crystal & space group & case & functional & remark & result \\
\hline
Pd1 Pt1 Si2 & Pmc2$_{1}$ & (010) facet, 12.0 Å thick film & r2SCAN & - & average nearest-neighbour interatomic distance 2.399 Å; extent of the slab's atomic coordinates along the surface normal 10.83 Å; smallest interatomic separation 2.368 Å \\
O6 Ru2 Zn1 & P4$_{2}$/mnm & (001) facet, 9.1 Å thick film & r2SCAN & - & average nearest-neighbour interatomic distance 1.836 Å; extent of the slab's atomic coordinates along the surface normal 8.851 Å; smallest interatomic separation 1.702 Å \\
Cu2 Hf1 Si2 & I4/mmm & (100) facet, 7.4 Å thick film & r2SCAN & - & average nearest-neighbour interatomic distance 2.399 Å; extent of the slab's atomic coordinates along the surface normal 5.936 Å; smallest interatomic separation 2.296 Å \\
B19 MoRh & Pmma & (001) facet, 14.3 Å thick film & r2SCAN & - & average nearest-neighbour interatomic distance 2.696 Å; extent of the slab's atomic coordinates along the surface normal 12.63 Å; smallest interatomic separation 2.690 Å \\
C1 Na1 Np1 O5 & Pmn2$_{1}$ & (100) facet, 4.9 Å thick film & PBEsol & - & average nearest-neighbour interatomic distance 1.594 Å; extent of the slab's atomic coordinates along the surface normal 6.984 Å; smallest interatomic separation 1.244 Å \\
Ge2 Hf1 Ta2 Ti1 & I4mm & (100) facet, 3.8 Å thick film & r2SCAN & - & average nearest-neighbour interatomic distance 2.632 Å; extent of the slab's atomic coordinates along the surface normal 2.082 Å; smallest interatomic separation 2.504 Å \\
Ir2 Mg1 & P6$_{3}$/mmc & (10$\bar{1}$0) facet, 13.4 Å thick film & r2SCAN & - & average nearest-neighbour interatomic distance 2.654 Å; extent of the slab's atomic coordinates along the surface normal 12.02 Å; smallest interatomic separation 2.430 Å \\
Ir1 P1 Sb1 & P2$_{1}$/c & (001) facet, 8.6 Å thick film & r2SCAN & - & average nearest-neighbour interatomic distance 2.375 Å; extent of the slab's atomic coordinates along the surface normal 6.977 Å; smallest interatomic separation 2.238 Å \\
Ta3W2Mo & Cmmm & (010) surface, 13.6 Å film & r2SCAN & - & average nearest-neighbour interatomic distance 2.752 Å; extent of the slab's atomic coordinates along the surface normal 11.32 Å; smallest interatomic separation 2.725 Å \\
Ga3 Rh1 Sn2 Y3 & P$\bar{6}$2m & (10$\bar{1}$0) facet, 6.2 Å thick film & r2SCAN & - & average nearest-neighbour interatomic distance 2.756 Å; extent of the slab's atomic coordinates along the surface normal 4.707 Å; smallest interatomic separation 2.665 Å \\
Pb4 S1 Se4 Sn1 & I4/m & (100) facet, 9.5 Å thick film & r2SCAN & - & average nearest-neighbour interatomic distance 2.803 Å; extent of the slab's atomic coordinates along the surface normal 8.571 Å; smallest interatomic separation 2.767 Å \\
Pb1 S1 Se1 Sn1 & P2$_{1}$/m & (010) facet, 4.2 Å thick film & HSE06 & - & average nearest-neighbour interatomic distance 2.674 Å; extent of the slab's atomic coordinates along the surface normal 2.083 Å; smallest interatomic separation 2.606 Å \\
F2 I2 O6 Sn1 & P2$_{1}$ & two-dimensional (2D) nanosheet, 1-layer-thick film & HSE06+D3 & - & average nearest-neighbour interatomic distance 1.854 Å; distance between the outermost atomic planes 2.583 Å; a 5.484 Å; unit-cell edge length b 6.108 Å \\
Ge2 La1 Ru2 & I4/mmm & (100) facet, 4.3 Å thick film & r2SCAN & - & average nearest-neighbour interatomic distance 2.561 Å; extent of the slab's atomic coordinates along the surface normal 2.817 Å; smallest interatomic separation 2.509 Å \\
Ga4 H4 K3 Rb1 & Pm & - & r2SCAN & doubtful & average nearest-neighbour interatomic distance 2.059 Å \\
Mg1 Rh1 Sb1 & F$\bar{4}$3m & (110) facet, 13.1 Å thick film & r2SCAN & - & average nearest-neighbour interatomic distance 2.623 Å; extent of the slab's atomic coordinates along the surface normal 10.92 Å; smallest interatomic separation 2.567 Å \\